- Mo3WZrHf (space group #160), point defect Fe(Mo), 1-in-12 replacement: DFT (r2SCAN) (remark: doubtful) largest local spin magnetic moment μ_spin 2.200 Bohr magnetons